DFT results

Compound & Space group & Method & Remark & Lowest plasmon energy (best-conducting or mean polarization) [eV] \\
\hline
MgTa3O8 & #71 & r²SCAN, for the best-conducting or the mean polarisation & - & 1.17 \\
Ca3YO4 & #166 & r²SCAN, for the best-conducting or the mean polarisation & - & 2.27 \\
ZnTi4N5 & #87 & r²SCAN, for the best-conducting or the mean polarisation & - & 2.14 \\
GeSbTe & P-3m1 & r²SCAN+rVV10, for the best-conducting or the mean polarisation & above a zero of ε1 at 0.31 eV that is too damped to count & 16.15 \\